Computed values

Formula & Space group & Theory & Remark & Enthalpy of mixing ΔH_mix from the R3m end members HgSbAs and CdSbAs [meV/atom] \\
\hline
HgCdSb2As2 & Pm, monoclinic & r2SCAN-L & doubtful: it includes the strain energy of another functional's geometry & 18.35 \\
HgCd3Sb4As4 & R3m, rhombohedral & HSE & doubtful: it includes the strain energy of another functional's geometry & 8.286 \\